At the HSE level, rhombohedral TlCd$_{2}$BO$_{3}$BrCl (R3, no. 146) shows a volume of 26 Å³/atom.